With RPBE//rev-vdW-DF2, we obtain for SiCl₂N(CH₃)₂* decomposition to N(CH₃)₂* and SiCl₂* over the Si-terminated (210) facet of HfSi (lattice parameters ordered b < c < a) (remark: not checked against measurements) a reaction energy at infinite separation of the adsorbed species of 0.26 eV.
With DD-PBE0, we obtain for V_O in a-In-W-Zn-O (In:W:Zn = 3:1:2) (averaged over sites) (remark: a learned potential made the glass; not checked against measurements) an E_a,min (single vacancy hop, q = +2) of 0.66 eV.
With r2SCAN+rVV10, we obtain for wurtzite AlN with Ca on 8.33% of the cation sites and Ti on 8.33% of the cation sites ((0001) film at -2% biaxial strain, one quasi-random Al40Ca4Ti4N48 cell, lowest unconstrained path found for polarization reversal in 48 formula units) a V/N_cation at the transition state of 21.91 Å³, an axial ratio c/a at the transition state of 1.672 and a calculated energy gap (at the transition state) of 2.07 eV.
With RPBE//r2SCAN+rVV10, we obtain for the reaction H2O(g) → O(surface) + H2(g) on H-terminated Ge(100)-(2×1) (one H on each dimer atom) after adsorption of 6.3 O per nm² (1.28 nm² supercell) (remark: r2SCAN+rVV10 missed its lab check on metals; a rebuilt layer, which a real surface needn't reach) an average ΔE of reaction over the coverage range from zero to the present coverage of 0.03 eV.
With rev-vdW-DF2, we obtain for solid Lu(C5Me5)2(allyl) (crystalline molecular solid, I-4 symmetry, primitive-cell Z = 4) a volumetric mass density of 1.556 g/cc, a lattice constant a of 22.276 Å and a lattice constant c of 8.371 Å.
Calculations on the Sb–Se complex (Sb_Si–Se_Si) in c-silicon (charge 0, spin 1/2, about C3v symmetry, nucleus: Si with 4 Si at 2.36 Å, 4.46 Å from the atom with the most spin, mean of 3 alike) with PBEsol on HSE06 geometries (remark: probably depends on the cell's size; the isotropic part lacks core polarization) yield an isotropic ²⁹Si hyperfine parameter A_iso of -17.9 MHz and a ²⁹Si anisotropic HFCC A_aniso (A∥ = A_iso + 2A_aniso) of 0.07 MHz.
With ωB97M-V//ωB97X-D3(BJ), we obtain for the gas-phase protolysis AlH(CH3)I + HI → AlHI2 + CH4 a reaction enthalpy ΔH_r (298 K) of -137.5 kJ mol⁻¹, a Gibbs free energy of reaction at 100 °C and 1 bar of -128.7 kJ mol⁻¹, a Gibbs free energy of reaction at 200 °C and 1 bar of -126.2 kJ mol⁻¹, a Gibbs free energy of reaction at 300 °C and 1 bar of -123.6 kJ mol⁻¹ and a Gibbs free energy of reaction at 400 °C and 1 bar of -120.8 kJ mol⁻¹.
Calculations on the etch step (*O)2Si(OH)2 + H2O(g) → (*O)Si(OH)3 + *OH (H2O breaking the Si-O back bond, with a neighbouring group of the surface as the proton's relay; once the site has reacted with 1 H2O) on amorphous Si₂N₂O with 1.7 × 10¹⁴ NH₂/cm², 3.4 × 10¹⁴ OH/cm² and 3.4 × 10¹⁴ NH/cm² (scission of the 1.63 Å bond at the Si with starting Si-O bonds of 1.60, 1.63, 1.63 and 1.63 Å, in-plane cell area 1.18 nm²) with transition-state theory on HSE06-D3(BJ)//r2SCAN+rVV10 (remark: r2SCAN+rVV10 missed its lab check on barriers; its edge-sharing tetrahedra may be unusually reactive; one patch of a glass that a learned potential made; one site of one small amorphous model; the surface is metastable, as it has a lower form) yield a common logarithm of the rate in s⁻¹ per empty site for crossing the barrier from the gas at 1 Torr and 250 °C of -1.9, a common logarithm of the rate in s⁻¹ per empty site for crossing the barrier from the gas at 1 Torr and 600 °C of -0.3, a log10 of the rate constant in s⁻¹ for reaction from the adsorbed state at 25 °C of -5.2, a log10 of the rate constant in s⁻¹ for reaction from the adsorbed state at 250 °C of 2.5 and a log10 of the rate constant in s⁻¹ for reaction from the adsorbed state at 600 °C of 6.7.